Simulation summary

- Ag1 Au1 S4 V2 (P-3m1): DFT (r2SCAN) electrons per atom (filled shells, S 3p) 4.5, band centre from the valence band top (filled shells, S 3p) -4.26 eV
- Ba1 K2 O8 Pb3 (R3m): DFT (r2SCAN) electrons per atom (filled shells, K 3p) 6.0, band centre from the valence band top (filled shells, K 3p) -11.36 eV, electrons per atom (filled shells, Ba 5p) 5.8, band centre from the valence band top (filled shells, Ba 5p) -10.69 eV, electrons per atom (filled shells, Pb 6s) 1.0, band centre from the valence band top (filled shells, Pb 6s) -6.44 eV
- Np2 Pt3 Rh3 (Pmmm): DFT (r2SCAN) electrons per atom (filled shells, Np 6d) 2.8, band centre from the Fermi level (filled shells, Np 6d) -3.48 eV, electrons per atom (filled shells, Np 5f) 3.9, band centre from the Fermi level (filled shells, Np 5f) -1.25 eV, electrons per atom (filled shells, Rh 4d) 8.2, band centre from the Fermi level (filled shells, Rh 4d) -2.38 eV
- AgCdVO4 (Pnma): DFT (r2SCAN) electrons per atom (filled shells, Ag 4d) 9.9, band centre from the valence band top (filled shells, Ag 4d) -1.56 eV, electrons per atom (filled shells, Cd 4d) 9.9, band centre from the valence band top (filled shells, Cd 4d) -6.92 eV, electrons per atom (filled shells, V 3d) 3.0, band centre from the valence band top (filled shells, V 3d) -3.86 eV
- Th2N2S (P-3m1): DFT (r2SCAN) electrons per atom (filled shells, S 3p) 4.6, band centre from the valence band top (filled shells, S 3p) -2.56 eV
- Bi1 In1 Te1 (Pnma): r2SCAN+rVV10 electrons per atom (filled shells, In 5p) 1.7, electrons per atom (filled shells, Te 5s) 1.7, band centre from the valence band top (filled shells, Te 5s) -11.20 eV, electrons per atom (filled shells, Te 5p) 4.3, band centre from the valence band top (filled shells, Te 5p) -2.70 eV
- Cu3 Ga4 Zr2 (Cmce): DFT (r2SCAN) electrons per atom (filled shells, Zr 4d) 3.1, band centre from the Fermi level (filled shells, Zr 4d) -1.95 eV, electrons per atom (filled shells, Cu 3d) 9.7, band centre from the Fermi level (filled shells, Cu 3d) -3.59 eV, electrons per atom (filled shells, Ga 4s) 1.1, band centre from the Fermi level (filled shells, Ga 4s) -6.84 eV
- C3 N1 S4 Sc8 (R-3m): DFT (r2SCAN) electrons per atom (filled shells, S 3p) 4.8, band centre from the Fermi level (filled shells, S 3p) -4.62 eV
- Ca1 La1 Pd4 (F-43m): DFT (r2SCAN) electrons per atom (filled shells, La 5d) 2.3, band centre from the Fermi level (filled shells, La 5d) -2.58 eV, electrons per atom (filled shells, La 4f) 0.2, band centre from the Fermi level (filled shells, La 4f) -2.36 eV, electrons per atom (filled shells, Pd 4d) 9.4, band centre from the Fermi level (filled shells, Pd 4d) -2.90 eV
- F4 Mn1 Tl2 (I4/mmm): r2SCAN+U electrons per atom (filled shells, F 2p) 5.7, band centre from the valence band top (filled shells, F 2p) -4.12 eV
- Ir6 La1 Si4 (P-6m2): DFT (r2SCAN) electrons per atom (filled shells, Si 3p) 2.7, band centre from the Fermi level (filled shells, Si 3p) -5.02 eV
- Cl6 Hg1 Pa1 Rb2 (R3): r2SCAN+rVV10 electrons per atom (filled shells, Rb 4p) 6.0, band centre from the valence band top (filled shells, Rb 4p) -11.39 eV, electrons per atom (filled shells, Hg 5d) 10, band centre from the valence band top (filled shells, Hg 5d) -5.56 eV, electrons per atom (filled shells, Pa 6d) 2.2, electrons per atom (filled shells, Pa 5f) 1.8
- La2 Mn1 Pd3 Sn4 (P-4m2): DFT (r2SCAN) electrons per atom (filled shells, La 5d) 2.1, band centre from the Fermi level (filled shells, La 5d) -2.14 eV, electrons per atom (filled shells, La 4f) 0.2, band centre from the Fermi level (filled shells, La 4f) -1.53 eV, electrons per atom (filled shells, Mn 3d) 5.4, band centre from the Fermi level (filled shells, Mn 3d) -3.37 eV
- silver metagermanate (P2_12_12_1): DFT (r2SCAN) electrons per atom (filled shells, Ag 4d) 9.8, band centre from the valence band top (filled shells, Ag 4d) -2.47 eV, electrons per atom (filled shells, Ge 4s) 0.5, band centre from the valence band top (filled shells, Ge 4s) -8.63 eV, electrons per atom (filled shells, Ge 4p) 1.0, band centre from the valence band top (filled shells, Ge 4p) -5.54 eV
- C16H8Fe3N2O9S2 (P-1): r2SCAN+rVV10 electrons per atom (filled shells, C 2p) 2.4, band centre from the valence band top (filled shells, C 2p) -5.80 eV, electrons per atom (filled shells, O 2p) 4.4, band centre from the valence band top (filled shells, O 2p) -6.52 eV, electrons per atom (filled shells, S 3p) 4.5, band centre from the valence band top (filled shells, S 3p) -2.89 eV
- Sr3RhCmO6 (R-3c): DFT (r2SCAN) electrons per atom (filled shells, Rh 4d) 7.3, band centre from the valence band top (filled shells, Rh 4d) -2.61 eV, electrons per atom (filled shells, Cm 6d) 1.3, band centre from the valence band top (filled shells, Cm 6d) -3.58 eV, electrons per atom (filled shells, Cm 5f) 7.1, band centre from the valence band top (filled shells, Cm 5f) -1.39 eV
- Ga1 P1 Ru2 (P4/mmm): DFT (r2SCAN) electrons per atom (filled shells, P 3p) 3.2, band centre from the Fermi level (filled shells, P 3p) -6.00 eV
- C4H14Br4N2Pb (P-1): r2SCAN+rVV10 electrons per atom (filled shells, N 2p) 3.9, band centre from the valence band top (filled shells, N 2p) -8.44 eV, electrons per atom (filled shells, H 1s) 0.6, band centre from the valence band top (filled shells, H 1s) -6.47 eV, electrons per atom (filled shells, Pb 6s) 2.0, band centre from the valence band top (filled shells, Pb 6s) -6.70 eV
- Cr1 Ni14 V1 (P4/mmm): DFT (r2SCAN) electrons per atom (filled shells, V 3d) 3.9, band centre from the Fermi level (filled shells, V 3d) -2.83 eV, electrons per atom (filled shells, Cr 3d) 5.1, band centre from the Fermi level (filled shells, Cr 3d) -2.30 eV, electrons per atom (filled shells, Ni 3d) 8.8, band centre from the Fermi level (filled shells, Ni 3d) -2.26 eV
- K4Pu3HfS8 (R-3m): r2SCAN+rVV10 electrons per atom (filled shells, K 3p) 6.0, band centre from the Fermi level (filled shells, K 3p) -15.20 eV, electrons per atom (filled shells, Pu 6d) 1.9, electrons per atom (filled shells, Pu 5f) 5.4, band centre from the Fermi level (filled shells, Pu 5f) -0.99 eV, electrons per atom (filled shells, Hf 5d) 2.5
- C3H10BF4N (P2_1/m): r2SCAN+rVV10 electrons per atom (filled shells, N 2p) 3.8, band centre from the valence band top (filled shells, N 2p) -5.55 eV, electrons per atom (filled shells, F 2p) 5.6, band centre from the valence band top (filled shells, F 2p) -1.75 eV
- Ni1 Pt3 Si4 Y2 (P-4m2): DFT (r2SCAN) electrons per atom (filled shells, Y 4d) 2.2, band centre from the Fermi level (filled shells, Y 4d) -2.91 eV, electrons per atom (filled shells, Ni 3d) 8.9, band centre from the Fermi level (filled shells, Ni 3d) -2.05 eV, electrons per atom (filled shells, Pt 5d) 8.9, band centre from the Fermi level (filled shells, Pt 5d) -4.76 eV
- orthorhombic copper germanium selenide: DFT (r2SCAN) electrons per atom (filled shells, Cu 3d) 9.7, band centre from the Fermi level (filled shells, Cu 3d) -2.31 eV, electrons per atom (filled shells, Ge 4s) 1.4, band centre from the Fermi level (filled shells, Ge 4s) -9.93 eV, electrons per atom (filled shells, Ge 4p) 2.2, electrons per atom (filled shells, Se 4p) 4.6
- Pt1 Sr6 Zn1 (P-31c): DFT (r2SCAN) electrons per atom (filled shells, Pt 5d) 9.6, band centre from the Fermi level (filled shells, Pt 5d) -3.17 eV, electrons per atom (filled shells, Zn 3d) 10, band centre from the Fermi level (filled shells, Zn 3d) -7.53 eV